| Formula | Symmetry | Functional | HfTeF₂–HfTeH₂ mixing energy (P4/mmm endmembers as reference) [meV atom⁻¹] |
|---|---|---|---|
| Hf₂Te₂HF₃ | Fmmm | DFT (PBEsol) | 8.833 |